Simulation summary

Task: estimate the MACE-MPA-0 (machine-learned potential) result for MgY2Rh2 (No. 71) (at 3 GPa).
Answer: lowest q = 0 optical phonon frequency ν_opt (minus sign if imaginary) 98.32 cm⁻¹

Task: estimate the HSE06 result for Ti3Sn (No. 63).
Answer: lowest q = 0 optical phonon frequency ν_opt (minus sign if imaginary) 97.49 cm⁻¹

Task: estimate the MACE-MPA-0 (machine-learned potential) result for K3ScCl6 (R-3).
Answer: lowest q = 0 optical phonon frequency ν_opt (minus sign if imaginary) 45.43 cm⁻¹

Q: What does PET-MAD-S 1.6 (machine-learned potential) give for WVGeSi3 (No. 38)?
A: The lowest q = 0 optical phonon frequency ν_opt (minus sign if imaginary) is 160.8 cm⁻¹.

Task: estimate the HSE06 result for Nb5Ni (P4/mmm).
Answer: lowest q = 0 optical phonon frequency ν_opt (minus sign if imaginary) 53.79 cm⁻¹

Task: estimate the r2SCAN result for GeSi5C5Sn (No. 156) (at 10 GPa).
Answer: lowest q = 0 optical phonon frequency ν_opt (minus sign if imaginary) 72.53 cm⁻¹

Q: What does r2SCAN give for NiWO4 (P2/c) (+0.75% biaxial strain in the (010) plane) (remark: not the ground state)?
A: The lowest q = 0 optical phonon frequency ν_opt (minus sign if imaginary) is 94.20 cm⁻¹.

Task: estimate the PBEsol result for In2GaAlSb4 (No. 115).
Answer: lowest q = 0 optical phonon frequency ν_opt (minus sign if imaginary) 37.98 cm⁻¹, direction-averaged lattice contribution to the thermal conductivity at 300 K 11.42 W/m·K, κ_lat ⊥ c at 300 K 12.12 W/m·K, κL,c(300 K) 10.03 W/m·K and average lattice thermal conductivity of the isotopically pure crystal at 300 K 11.50 W/m·K